wurtzite ZnO, v_Zn–Ag_Zn pair, charge 0, spin 1/2, about Cs symmetry, nucleus: Zn with 4 O at 1.94 to 2.01 Å, 2.01 Å from the atom with the most spin, mean of 2 alike; DD-PBE0 on HSE06 geometries (remark: the isotropic part lacks core polarization); isotropic hyperfine coupling constant of ⁶⁷Zn: -16.6 MHz; axial hyperfine parameter b(⁶⁷Zn) (where A∥ = a + 2b): -1.51 MHz